Computed values

Fe0.733Ta0.267B (space group Cmcm), random alloy by DFT-r2SCAN => site-averaged size of the atomic-sphere spin moment on iron 2.27 μB
Pd0.746Pt0.254 (space group Fm-3m), chemically disordered alloy by DFT-r2SCAN => site-averaged size of the atomic-sphere spin moment on palladium 0.41 μB, site-averaged size of the atomic-sphere spin moment on platinum 0.49 μB
Sc(Ru0.25Mn0.75)2 (space group P63/mmc), chemically disordered alloy by DFT-r2SCAN => site-averaged size of the atomic-sphere spin moment on scandium 0.09 μB, site-averaged size of the atomic-sphere spin moment on manganese 3.33 μB
GdAl0.625Sc0.375O3 (space group Pnma), chemically disordered alloy by DFT-r2SCAN => site-averaged size of the atomic-sphere spin moment on gadolinium 6.86 μB
CaV0.25Sn0.75O3 (space group Pnma), chemically disordered alloy by r2SCAN+U => site-averaged size of the atomic-sphere spin moment on vanadium 0.79 μB
Mn0.5Pd0.5NiAs (space group P-62m), chemically disordered alloy by DFT-r2SCAN => site-averaged size of the atomic-sphere spin moment on manganese 3.72 μB, site-averaged size of the atomic-sphere spin moment on nickel 0.07 μB
Sn0.619Nb0.381Se2 (space group P-3m1), random alloy by r2SCAN+rVV10 => site-averaged size of the atomic-sphere spin moment on niobium 0.19 μB
Ni0.5Cu0.5Nb2O6 (space group Pbcn), random alloy by r2SCAN+U => site-averaged size of the atomic-sphere spin moment on copper 0.71 μB, site-averaged size of the atomic-sphere spin moment on nickel 1.70 μB
Co2Mn0.75V0.25Al (space group Fm-3m), chemically disordered alloy by DFT-r2SCAN => site-averaged size of the atomic-sphere spin moment on cobalt 0.90 μB, site-averaged size of the atomic-sphere spin moment on manganese 3.04 μB, site-averaged size of the atomic-sphere spin moment on vanadium 0.60 μB, site-averaged size of the atomic-sphere spin moment on aluminum 0.08 μB
Cu3As0.25Fe0.75S4 (space group I-42m), chemically disordered alloy by DFT-r2SCAN => site-averaged size of the atomic-sphere spin moment on copper 0.12 μB, site-averaged size of the atomic-sphere spin moment on iron 3.28 μB
MnCo0.5Ni0.5Si (space group Pnma), chemically disordered alloy by DFT-r2SCAN => site-averaged size of the atomic-sphere spin moment on manganese 3.22 μB, site-averaged size of the atomic-sphere spin moment on cobalt 0.75 μB, site-averaged size of the atomic-sphere spin moment on nickel 0.15 μB, site-averaged size of the atomic-sphere spin moment on silicon 0.11 μB
Ni0.75Zn0.25CO3 (space group R-3c), chemically disordered alloy by r2SCAN+U => site-averaged size of the atomic-sphere spin moment on nickel 1.73 μB
Mo0.762V0.238Si2 (space group P6222), chemically disordered alloy by DFT-r2SCAN => site-averaged size of the atomic-sphere spin moment on vanadium 0.16 μB
Pd0.254Co0.746 (space group Fm-3m), random alloy by DFT-r2SCAN => site-averaged size of the atomic-sphere spin moment on cobalt 2.04 μB, site-averaged size of the atomic-sphere spin moment on palladium 0.28 μB
Ni1.167Zn1.833V2O8 (space group Cmce), chemically disordered alloy by r2SCAN+U => site-averaged size of the atomic-sphere spin moment on nickel 1.68 μB
Mg0.5Mn0.5V2O4 (space group I41/a), random alloy by r2SCAN+U => site-averaged size of the atomic-sphere spin moment on manganese 4.01 μB, site-averaged size of the atomic-sphere spin moment on vanadium 1.51 μB
Hf0.75V0.25N (space group Fm-3m), chemically disordered alloy by DFT-r2SCAN => site-averaged size of the atomic-sphere spin moment on vanadium 1.78 μB
NiFeB (space group I4/mcm), random alloy by DFT-r2SCAN => site-averaged size of the atomic-sphere spin moment on iron 2.46 μB, site-averaged size of the atomic-sphere spin moment on nickel 0.30 μB, site-averaged size of the atomic-sphere spin moment on boron 0.09 μB
V0.75Ti2.25O5 (space group P-1), chemically disordered alloy by r2SCAN+U => site-averaged size of the atomic-sphere spin moment on titanium 0.32 μB, site-averaged size of the atomic-sphere spin moment on vanadium 1.76 μB
Gd2Si0.375Ge0.625O5 (space group P21/c), random alloy by DFT-r2SCAN => site-averaged size of the atomic-sphere spin moment on gadolinium 6.86 μB
Fe0.233Ni0.767B (space group Cmcm), chemically disordered alloy by DFT-r2SCAN => site-averaged size of the atomic-sphere spin moment on iron 1.57 μB
Nb0.5Gd0.5B2 (space group P6/mmm), chemically disordered alloy by DFT-r2SCAN => site-averaged size of the atomic-sphere spin moment on gadolinium 6.94 μB, site-averaged size of the atomic-sphere spin moment on niobium 0.06 μB
LaV0.625Ti0.375O3 (space group P21/c), chemically disordered alloy by r2SCAN+U => site-averaged size of the atomic-sphere spin moment on titanium 0.06 μB, site-averaged size of the atomic-sphere spin moment on vanadium 1.80 μB
LaTi0.5Cr1.5Al20 (space group Fd-3m), chemically disordered alloy by DFT-r2SCAN => site-averaged size of the atomic-sphere spin moment on chromium 1.69 μB, site-averaged size of the atomic-sphere spin moment on titanium 0.06 μB
(Bi0.9585Eu0.0415)2Te3 (space group R-3m), chemically disordered alloy by r2SCAN+rVV10 => site-averaged size of the atomic-sphere spin moment on europium 6.64 μB
V0.5Mn0.5O2 (space group Pnma), chemically disordered alloy by r2SCAN+U => site-averaged size of the atomic-sphere spin moment on vanadium 0.81 μB, site-averaged size of the atomic-sphere spin moment on manganese 2.71 μB, site-averaged size of the atomic-sphere spin moment on oxygen 0.05 μB
Co2Fe0.25Mn0.75Al (space group Fm-3m), chemically disordered alloy by DFT-r2SCAN => site-averaged size of the atomic-sphere spin moment on cobalt 0.98 μB, site-averaged size of the atomic-sphere spin moment on manganese 2.90 μB, site-averaged size of the atomic-sphere spin moment on iron 2.86 μB, site-averaged size of the atomic-sphere spin moment on aluminum 0.10 μB
Mn0.75Co0.25B (space group Pnma), chemically disordered alloy by DFT-r2SCAN => site-averaged size of the atomic-sphere spin moment on cobalt 0.83 μB, site-averaged size of the atomic-sphere spin moment on manganese 2.10 μB, site-averaged size of the atomic-sphere spin moment on boron 0.09 μB
GdAl0.5Sc0.5O3 (space group Pnma), chemically disordered alloy by DFT-r2SCAN => site-averaged size of the atomic-sphere spin moment on gadolinium 6.85 μB
LaSc0.5Pd0.5O3 (space group Pnma), chemically disordered alloy by DFT-r2SCAN => site-averaged size of the atomic-sphere spin moment on palladium 0.31 μB
Mn0.233Sc0.767Ni (space group Pm-3m), chemically disordered alloy by DFT-r2SCAN => site-averaged size of the atomic-sphere spin moment on manganese 3.86 μB, site-averaged size of the atomic-sphere spin moment on nickel 0.30 μB
Pb0.75Ni0.25S (space group Fm-3m), chemically disordered alloy by r2SCAN+rVV10 (remark: The cell didn't keep the structure that is given, since its atoms lie 0.40 Å (rms) from their sites, so its values are those of a distorted form) => site-averaged size of the atomic-sphere spin moment on nickel 1.23 μB, site-averaged size of the atomic-sphere spin moment on sulfur 0.07 μB